{"compound": "rhombohedral LuNaTe2", "space_group": "R-3m, rhombohedral", "method": "r²SCAN shifted to the HSE06 gap with spin–orbit coupling", "refractive index at long wavelengths": 2.58, "electronic permittivity": 6.67, "refractive index at 589 nm": 2.85, "birefringence at long wavelengths": 0.172, "birefringence at 589 nm": 0.289, "onset of direct absorption at 1 per μm [eV]": 2.85}